Task: estimate the r²SCAN result for NaLiSrSiO4 (space group I-4) (-2% biaxial strain in the (001) plane) (remark: without LO-TO splitting).
Answer: highest phonon wavenumber at q = 0 (without LO–TO splitting) 889 cm⁻¹

Task: estimate the PBEsol result for RhCu2In (space group P4/mmm) (-1.2% uniaxial strain along [001]).
Answer: lowest q = 0 optical phonon frequency ν$_{opt}$ (minus sign if imaginary) 128.8 cm⁻¹